Simulation summary

r²SCAN on r²SCAN+rVV10 geometries gives a surface Hf atom (bonded to 5 O, and to C of the adsorbate; 0.8 Å below the adsorbate-free surface's top heavy atom) beside intact adsorbed SiMe4 on bare, unpassivated (001) surface of the monoclinic polymorph of HfO2 (coverage 0.95 per nm²) (remark: the surface is metastable, as it has a lower form) a net Bader charge of the hafnium atom in the ground state of 2.59 e and a q_Bader(Hf) with the core hole (hole charge included) of 2.70 e.